Simulation summary

| Compound | Symmetry | Theory | Result |
|---|---|---|---|
| Ag3SnI2F6 | C2/m | r2SCAN | worst-axis ρ0λ 92.2 ×10⁻¹⁶ Ω m²; transport spin polarization Pt -16 % |
| Sn5Ni3Sb | P2/m, No. 10 | r2SCAN | worst-axis ρ0λ 27.1 ×10⁻¹⁶ Ω m² |
| PdNi3TiHf2As4 | Pm, No. 6 | r2SCAN | worst-axis ρ0λ 186 ×10⁻¹⁶ Ω m² |
| Ru2MnGa | P4/mmm | r2SCAN | worst-axis ρ0λ 10.8 ×10⁻¹⁶ Ω m² |
| ScMg3S4 | I4/mmm, No. 139 | r2SCAN | worst-axis ρ0λ 262 ×10⁻¹⁶ Ω m² |
| MnTiSc2Si2 | P-4m2, No. 115 | r2SCAN | worst-axis ρ0λ 75.7 ×10⁻¹⁶ Ω m²; transport spin polarization Pt -15 % |
| Ni10SrP6 | Cmce, No. 64 | r2SCAN | worst-axis ρ0λ 37.2 ×10⁻¹⁶ Ω m² |
| BiAs | R3m, No. 160 | r2SCAN+rVV10 | worst-axis ρ0λ 970 ×10⁻¹⁶ Ω m² |
| RhIrGa2 | P4/mmm | r2SCAN | worst-axis ρ0λ 16.2 ×10⁻¹⁶ Ω m² |
| AlCu2Ca2 | C2/c, No. 15 | r2SCAN | worst-axis ρ0λ 23.6 ×10⁻¹⁶ Ω m² |
| YRu2RhB | P4/mmm | r2SCAN | worst-axis ρ0λ 16.7 ×10⁻¹⁶ Ω m² |
| BiIn2 | I4/mmm, No. 139 | r2SCAN+rVV10 | worst-axis ρ0λ 9.40 ×10⁻¹⁶ Ω m² |